Computed values

Calculations on PbSrZrSnO₆ (No. 123) with PBE yield a ΔHf of -2.25 eV atom⁻¹.
Calculations on LiNbO3-type zinc metastannate with HSE06 yield a calculated band gap of 3.00 eV. As measured, it has a band gap of 3.4 eV.